Relaxed structures from a DFT study of Ge on B's site at the B core of the 30° Shockley partial in BAs (F-43m)

They can include metastable forms and reference structures, such as a clean host or a free molecule. Learned potentials proposed many of the starting structures, and made any amorphous part.

The defect in the dipole's cell (As288B287Ge, charge +1), relaxed in r2SCAN:
576
Lattice="18.0959 -16.6167 0.8433 17.1672 16.6167 -0.6945 0 0 13.5337" pbc="T T T"
As 10.541 7.95 -0.268
B 12.513 8.638 -0.17
B 24.267 8.638 -0.211
B 14.564 3.08 -0.057
As 14.495 5.141 -0.115
As 20.41 5.165 -0.093
B 16.449 5.81 -0.092
B 22.346 5.868 -0.137
As 16.229 7.855 -0.108
As 22.331 7.928 -0.147
Ge 18.417 8.622 -0.103
As 12.536 10.723 -0.148
As 18.425 10.94 -0.07
B 14.513 11.406 -0.085
B 20.418 11.432 -0.095
As 18.509 2.407 -0.02
B 20.446 3.098 -0.047
As 14.567 13.482 -0.017
As 20.425 13.494 -0.04
B 16.541 14.182 0.008
As 16.663 -0.356 0.088
B 12.796 0.324 0.077
B 18.593 0.336 0.067
B 22.656 -2.411 0.223
As 10.903 -0.392 0.153
B 10.94 -2.474 0.256
As 24.708 -5.854 0.378
B 9.055 -5.302 0.402
As 9.054 -3.282 0.398
As 26.686 -3.017 0.421
As 7.094 -5.936 0.499
B 26.68 -5.13 0.47
B 5.194 -2.452 0.609
As 5.232 -0.357 0.743
B 28.706 -2.372 0.773
B 3.345 0.359 0.829
As 34.772 -0.342 0.972
B 32.856 0.36 1.018
As 3.546 2.441 1.008
B 5.552 3.115 1.082
As 28.855 -0.294 1.155
As 5.593 5.193 1.157
B 29.115 3.186 1.296
As 29.142 5.234 1.324
B 7.578 5.856 1.319
B 25.257 5.91 1.444
B 9.558 8.663 1.39
As 9.645 2.363 1.499
As 27.183 2.522 1.487
As 11.554 5.165 1.496
As 23.329 5.188 1.543
As 25.249 7.958 1.452
As 21.44 2.411 1.647
B 11.604 3.086 1.565
B 23.363 3.122 1.583
As 17.464 5.163 1.618
B 19.434 5.804 1.626
B 13.518 5.859 1.562
As 13.472 7.942 1.558
B 15.426 8.633 1.617
B 21.399 8.623 1.582
As 15.48 10.714 1.609
As 21.347 10.69 1.585
As 8.095 -0.563 1.749
B 21.534 0.341 1.728
As 15.571 2.404 1.663
B 17.518 3.094 1.66
B 17.435 11.445 1.664
As 17.486 13.509 1.708
B 19.459 14.176 1.684
B 17.75 -13.468 1.845
As 13.747 -0.365 1.804
As 19.601 -0.354 1.761
As 25.399 -0.297 1.752
B 9.905 0.312 1.81
B 15.678 0.335 1.771
As 19.511 7.848 1.783
As 15.791 -14.167 1.855
As 17.797 -11.398 1.907
B 19.76 -10.71 1.924
As 19.778 -8.635 1.949
B 15.867 -7.943 1.946
As 15.851 -5.877 1.934
B 17.797 -5.185 1.922
As 17.753 -3.116 1.873
B 13.839 -2.435 1.887
B 19.697 -2.424 1.87
B 13.915 -10.696 1.959
As 13.922 -8.634 1.977
B 21.742 -7.949 1.992
As 21.736 -5.871 1.973
B 11.948 -5.211 1.991
B 23.699 -5.174 2.035
As 11.915 -3.145 1.951
As 23.667 -3.095 1.965
B 25.619 -2.359 2.021
As 25.689 -8.66 2.139
B 10.03 -7.98 2.078
As 10.019 -5.931 2.086
B 8.074 -2.569 2.081
As 27.673 -5.853 2.207
B 6.125 -5.251 2.215
B 27.168 0.569 2.173
As 6.134 -3.196 2.253
B 29.659 -5.19 2.377
B 6.349 0.322 2.413
As 29.703 -3.109 2.45
B 31.706 -2.434 2.528
As 2.385 -0.349 2.506
B 0.465 0.358 2.553
As 31.904 -0.349 2.696
B 30.027 0.352 2.776
As 6.554 2.389 2.768
As 30.082 2.455 2.928
B 28.172 5.922 3.037
B 8.575 3.029 3.094
B 26.21 3.285 3.14
As 8.573 5.138 3.058
As 26.212 5.288 3.133
As 10.536 7.951 3.122
B 10.547 5.852 3.152
B 22.354 5.865 3.249
B 12.501 8.64 3.23
B 24.294 8.628 3.182
As 12.534 10.726 3.241
As 12.617 2.399 3.306
As 24.329 2.453 3.279
B 14.571 3.098 3.329
B 20.459 3.08 3.346
As 20.42 5.138 3.313
As 14.518 5.171 3.272
B 16.476 5.858 3.297
As 16.457 7.93 3.285
As 22.362 7.932 3.258
B 18.415 8.629 3.338
As 18.432 10.707 3.314
B 14.512 11.406 3.308
B 20.387 11.393 3.292
As 20.419 13.466 3.343
B 18.614 0.335 3.446
B 24.363 0.364 3.391
As 18.516 2.404 3.365
As 14.559 13.484 3.376
B 16.53 14.192 3.412
As 18.701 -14.169 3.526
As 16.681 -0.357 3.468
As 22.479 -0.343 3.459
B 12.741 0.33 3.482
B 14.848 -13.46 3.575
B 20.678 -13.473 3.55
As 14.881 -11.393 3.629
As 20.732 -11.4 3.617
B 16.831 -10.703 3.61
As 16.843 -8.634 3.633
B 18.796 -7.945 3.637
As 18.784 -5.875 3.624
B 14.87 -5.19 3.626
B 20.738 -5.186 3.645
As 14.828 -3.123 3.58
As 20.694 -3.115 3.588
B 10.929 -2.459 3.644
B 16.763 -2.426 3.553
B 22.642 -2.411 3.61
As 10.809 -0.394 3.557
B 22.708 -10.721 3.679
As 11.01 -8.651 3.746
As 22.73 -8.638 3.7
B 12.948 -7.95 3.681
As 12.933 -5.889 3.671
B 24.703 -7.952 3.796
As 24.71 -5.856 3.761
B 9.033 -5.237 3.792
As 9.019 -3.171 3.792
As 26.701 -3.032 3.798
As 7.097 -5.931 3.886
B 26.685 -5.137 3.851
B 5.208 -2.474 3.99
B 27.23 0.564 3.998
B 28.734 -2.39 4.136
As 5.342 -0.387 4.101
B 3.415 0.348 4.185
As 28.988 -0.317 4.416
As 34.746 -0.338 4.387
B 32.824 0.361 4.433
As 3.559 2.434 4.383
B 5.557 3.108 4.455
As 5.596 5.19 4.535
B 29.135 3.194 4.646
As 27.216 2.513 4.718
As 29.149 5.238 4.697
B 7.579 5.854 4.701
B 9.554 8.663 4.778
As 9.62 2.355 4.889
B 11.593 3.081 4.95
As 11.554 5.163 4.88
As 23.328 5.188 4.937
B 13.521 5.861 4.942
B 25.258 5.913 4.858
As 13.507 7.941 4.924
As 25.257 7.96 4.86
B 21.349 8.621 4.945
As 25.526 -0.282 5.012
As 15.578 2.408 5.042
As 21.438 2.404 5.044
B 17.521 3.098 5.042
B 23.359 3.122 4.976
As 17.47 5.168 4.995
B 19.418 5.855 4.986
As 19.4 7.927 5
B 15.475 8.63 4.968
As 15.493 10.706 4.991
As 21.343 10.682 4.965
B 17.456 11.399 5.011
B 15.689 0.338 5.14
B 21.517 0.336 5.14
As 17.502 13.474 5.069
B 19.463 14.167 5.059
As 15.783 -14.166 5.247
B 17.745 -13.468 5.236
As 13.765 -0.363 5.168
As 19.59 -0.355 5.164
B 9.797 0.301 5.248
As 17.795 -11.397 5.293
B 13.92 -10.693 5.338
B 19.758 -10.708 5.31
As 19.778 -8.633 5.333
B 15.868 -7.942 5.33
As 15.851 -5.877 5.319
B 17.796 -5.186 5.307
As 11.92 -3.145 5.327
As 17.751 -3.117 5.259
As 23.68 -3.085 5.342
B 13.844 -2.434 5.264
B 19.694 -2.425 5.257
As 13.925 -8.633 5.36
B 21.742 -7.946 5.376
As 21.74 -5.867 5.356
B 11.951 -5.211 5.369
B 23.705 -5.168 5.415
B 25.644 -2.346 5.384
As 25.687 -8.661 5.524
B 10.036 -7.981 5.454
As 10.023 -5.933 5.451
B 8.046 -2.562 5.548
As 27.669 -5.852 5.594
B 6.118 -5.258 5.603
As 6.118 -3.208 5.652
B 29.652 -5.184 5.767
As 29.689 -3.099 5.847
B 31.686 -2.428 5.92
As 8.035 -0.557 5.912
As 2.414 -0.355 5.864
B 6.233 0.337 5.852
B 0.498 0.359 5.918
As 31.805 -0.337 6.111
B 29.856 0.386 6.199
As 6.528 2.399 6.162
As 30.033 2.467 6.319
As 8.57 5.14 6.442
B 28.18 5.909 6.418
B 8.566 3.034 6.481
B 26.273 3.113 6.511
As 26.249 5.196 6.509
B 10.548 5.853 6.534
As 10.547 7.95 6.499
B 22.341 5.871 6.629
As 22.329 7.934 6.62
B 12.522 8.638 6.598
B 24.268 8.638 6.556
As 12.541 10.722 6.619
B 24.514 0.375 6.739
As 12.628 2.401 6.684
As 18.51 2.406 6.747
As 24.354 2.434 6.654
B 14.577 3.103 6.709
B 20.447 3.098 6.72
As 14.523 5.175 6.652
As 20.404 5.166 6.674
B 16.48 5.863 6.675
As 16.46 7.935 6.662
B 18.415 8.628 6.667
As 18.425 10.701 6.691
B 14.519 11.402 6.682
B 20.378 11.386 6.672
As 14.569 13.479 6.75
As 20.403 13.458 6.727
As 22.563 -0.348 6.819
B 12.8 0.332 6.844
B 18.593 0.336 6.834
B 16.545 14.174 6.775
As 18.713 -14.169 6.906
B 20.686 -13.475 6.928
B 16.758 -2.426 6.937
As 10.906 -0.387 6.919
As 16.663 -0.356 6.854
B 14.825 -13.466 6.963
As 14.873 -11.396 7.015
As 20.735 -11.402 6.997
B 16.826 -10.706 6.994
As 16.842 -8.635 7.017
B 18.796 -7.945 7.021
As 18.786 -5.874 7.007
B 14.867 -5.19 7.01
B 20.741 -5.184 7.028
As 14.823 -3.122 6.964
As 20.702 -3.111 6.969
B 10.942 -2.471 7.023
B 22.657 -2.414 6.99
B 22.71 -10.724 7.06
As 11.01 -8.651 7.129
As 22.729 -8.64 7.083
B 12.949 -7.952 7.065
As 12.928 -5.89 7.056
As 24.707 -5.854 7.145
B 24.7 -7.951 7.179
B 9.056 -5.301 7.169
B 26.679 -5.129 7.237
As 9.056 -3.281 7.164
As 26.685 -3.017 7.187
As 7.096 -5.936 7.266
B 5.177 -2.471 7.376
B 28.704 -2.372 7.54
As 5.226 -0.369 7.509
B 3.344 0.356 7.595
As 34.773 -0.348 7.739
B 32.857 0.358 7.785
As 3.546 2.439 7.774
B 5.551 3.114 7.849
As 28.853 -0.293 7.921
As 5.592 5.193 7.923
B 29.116 3.186 8.063
As 29.142 5.234 8.091
B 7.577 5.856 8.085
B 25.259 5.91 8.209
As 25.257 7.958 8.212
B 9.556 8.663 8.152
As 9.647 2.365 8.265
As 27.184 2.521 8.255
B 11.606 3.09 8.33
B 23.364 3.12 8.348
As 11.559 5.169 8.26
As 23.331 5.186 8.304
B 13.524 5.865 8.322
As 13.507 7.944 8.304
As 19.401 7.928 8.324
B 15.475 8.632 8.346
B 21.351 8.622 8.319
As 21.347 10.685 8.34
As 15.574 2.408 8.427
As 21.442 2.403 8.406
B 17.519 3.098 8.425
As 17.469 5.168 8.373
B 19.418 5.855 8.36
As 15.49 10.708 8.374
B 17.453 11.4 8.391
B 19.456 14.168 8.444
As 8.095 -0.563 8.514
As 19.601 -0.355 8.527
As 25.399 -0.297 8.52
B 15.678 0.338 8.537
B 21.536 0.336 8.492
As 17.497 13.476 8.453
As 15.792 -14.168 8.622
B 17.75 -13.468 8.612
As 17.753 -3.117 8.639
B 19.697 -2.425 8.636
As 13.748 -0.363 8.57
B 9.905 0.313 8.576
As 17.797 -11.397 8.674
B 13.916 -10.696 8.726
B 19.759 -10.709 8.691
As 13.923 -8.635 8.745
As 19.777 -8.635 8.717
B 15.868 -7.943 8.713
As 15.852 -5.877 8.701
As 21.736 -5.871 8.74
B 17.797 -5.186 8.689
As 11.916 -3.144 8.717
As 23.667 -3.096 8.732
B 13.84 -2.434 8.653
B 10.035 -7.98 8.842
B 21.741 -7.949 8.759
B 11.949 -5.21 8.758
B 23.699 -5.174 8.802
B 8.072 -2.568 8.846
B 25.619 -2.359 8.788
As 25.687 -8.661 8.903
As 10.021 -5.931 8.852
B 27.168 0.569 8.941
As 27.673 -5.853 8.972
B 6.123 -5.252 8.98
As 6.132 -3.199 9.018
B 29.659 -5.189 9.14
As 29.702 -3.109 9.215
B 6.347 0.319 9.177
B 31.705 -2.435 9.291
As 2.383 -0.354 9.269
B 0.467 0.36 9.315
As 31.903 -0.349 9.461
B 30.026 0.352 9.542
As 6.554 2.388 9.533
As 30.082 2.455 9.695
As 8.573 5.138 9.822
B 28.172 5.923 9.803
B 8.575 3.028 9.859
B 26.21 3.285 9.906
As 26.212 5.288 9.899
B 10.547 5.853 9.914
As 10.536 7.952 9.877
B 24.293 8.627 9.928
As 24.329 2.454 10.045
As 20.42 5.137 10.033
As 14.518 5.17 10.034
B 22.354 5.864 10.007
As 16.456 7.929 10.037
As 22.362 7.931 9.979
B 12.502 8.64 9.969
B 18.415 8.628 9.994
As 12.534 10.727 10.003
B 20.387 11.392 10.048
As 12.617 2.399 10.071
As 18.516 2.404 10.126
B 14.571 3.098 10.094
B 20.459 3.079 10.092
B 16.476 5.858 10.053
As 18.433 10.705 10.066
B 14.513 11.406 10.065
As 14.559 13.484 10.138
As 20.419 13.466 10.105
As 16.681 -0.357 10.233
As 22.479 -0.342 10.225
B 12.741 0.33 10.248
B 18.614 0.335 10.212
B 24.363 0.364 10.158
B 16.529 14.194 10.15
As 18.703 -14.168 10.291
B 14.849 -13.46 10.341
B 20.679 -13.472 10.316
As 14.828 -3.124 10.346
B 16.763 -2.427 10.319
As 10.809 -0.394 10.323
As 14.881 -11.393 10.396
As 20.732 -11.4 10.383
B 16.831 -10.703 10.377
B 22.708 -10.721 10.445
As 16.843 -8.634 10.4
B 12.948 -7.95 10.448
B 18.796 -7.945 10.404
As 12.933 -5.889 10.438
As 18.784 -5.875 10.391
B 14.871 -5.19 10.393
B 20.738 -5.186 10.412
As 20.694 -3.115 10.355
B 10.929 -2.459 10.41
B 22.642 -2.411 10.377
As 11.01 -8.651 10.512
As 22.73 -8.638 10.466
As 24.71 -5.855 10.528
B 24.703 -7.951 10.562
As 7.097 -5.932 10.647
B 9.033 -5.237 10.558
B 26.685 -5.137 10.617
As 9.018 -3.17 10.556
As 26.7 -3.031 10.564
B 5.208 -2.474 10.755
B 27.229 0.565 10.766
B 28.733 -2.39 10.902
As 5.342 -0.387 10.867
B 3.416 0.349 10.948
As 34.746 -0.337 11.142
As 3.559 2.434 11.149
As 28.987 -0.317 11.183
B 32.824 0.361 11.197
B 5.558 3.109 11.22
As 5.597 5.19 11.301
B 29.135 3.194 11.413
As 27.215 2.513 11.485
As 29.148 5.239 11.464
B 7.58 5.855 11.467
As 19.512 7.847 11.54
B 9.558 8.664 11.539
As 11.547 5.16 11.643
B 25.256 5.913 11.623
As 25.249 7.96 11.62
As 9.618 2.353 11.655
B 11.59 3.077 11.714
B 23.357 3.124 11.741
As 23.327 5.189 11.698
B 19.434 5.805 11.721
B 13.514 5.855 11.702
As 13.47 7.939 11.669
B 15.424 8.631 11.695
B 21.402 8.621 11.679
As 21.345 10.687 11.72
B 17.439 11.441 11.742
As 25.526 -0.282 11.779
As 15.575 2.404 11.807
As 21.435 2.411 11.803
B 17.521 3.094 11.807
As 17.465 5.164 11.75
As 15.483 10.712 11.756
As 17.491 13.507 11.815
B 19.466 14.174 11.82
As 13.764 -0.364 11.934
As 19.59 -0.354 11.93
B 15.689 0.335 11.906
B 21.515 0.341 11.904
As 15.784 -14.166 12.014
B 17.745 -13.468 12.001
As 17.751 -3.116 12.025
B 13.843 -2.435 12.03
B 19.694 -2.424 12.024
B 9.797 0.299 12.014
As 17.795 -11.397 12.059
B 13.919 -10.693 12.105
B 19.758 -10.707 12.076
As 13.924 -8.633 12.127
As 19.778 -8.633 12.1
B 15.868 -7.942 12.097
B 21.743 -7.946 12.142
As 15.851 -5.876 12.086
As 21.74 -5.867 12.123
B 11.95 -5.212 12.136
B 17.796 -5.185 12.074
As 11.919 -3.145 12.093
As 23.68 -3.084 12.109
B 10.03 -7.981 12.219
As 10.021 -5.934 12.217
B 23.706 -5.167 12.183
B 25.644 -2.346 12.151
As 25.689 -8.661 12.288
B 8.047 -2.561 12.313
As 27.669 -5.851 12.36
B 6.121 -5.257 12.368
As 6.121 -3.205 12.416
B 29.652 -5.184 12.53
As 29.69 -3.098 12.612
As 2.416 -0.349 12.628
B 6.236 0.341 12.617
B 31.687 -2.427 12.684
As 8.035 -0.557 12.678
B 0.496 0.358 12.68
As 31.806 -0.336 12.877
As 6.529 2.402 12.928
B 29.856 0.386 12.965
As 30.032 2.467 13.085
B 8.566 3.035 13.247
As 8.569 5.14 13.209
B 28.177 5.91 13.185
B 26.271 3.115 13.278
As 26.247 5.198 13.276
B 10.547 5.852 13.301
As 24.352 2.436 13.421
B 24.513 0.377 13.506
As 12.618 2.389 13.451
As 22.561 -0.343 13.586
As 18.712 -14.169 13.671
B 14.825 -13.466 13.73
B 20.686 -13.474 13.694
As 14.822 -3.122 13.731
As 20.701 -3.11 13.736
B 16.758 -2.426 13.704
As 14.872 -11.395 13.781
As 20.735 -11.401 13.764
B 16.826 -10.706 13.761
B 22.711 -10.724 13.827
As 16.842 -8.635 13.784
As 22.731 -8.64 13.849
B 12.945 -7.952 13.831
B 18.796 -7.945 13.788
As 12.927 -5.89 13.823
As 18.786 -5.873 13.774
B 14.866 -5.19 13.777
B 20.742 -5.183 13.795
As 11.004 -8.651 13.896
B 24.703 -7.951 13.946
